Simulation summary

formula & space group & functional & volume [Å3/atom] \\
\hline
monoclinic ZrNb2Si3Ge3 & C2, No. 5 & r2SCAN meta-GGA & 16.0 \\
MnFe3Co2Ni2 & Amm2 & MEAM (force field) & 11.5 \\